Computed values

crystal & system & theory & remark & Fermi contact hyperfine constant of ⁷⁵As [MHz] & ⁷⁵As anisotropic hyperfine constant b (A∥ = a + 2b) [MHz] \\
\hline
zinc-blende gallium arsenide & defect pair of an O-on-As substitution and a Be-on-Ga substitution (OAs–BeGa), charge -1, spin 1/2, about Cs symmetry, nucleus: As with 4 Ga at 2.46 Å, 6.21 Å from the atom with the most spin, mean of 2 alike & DD-PBE0 on HSE06 geometries & this charge is never the stable one; the isotropic part lacks core polarization & 61.5 & 5.26 \\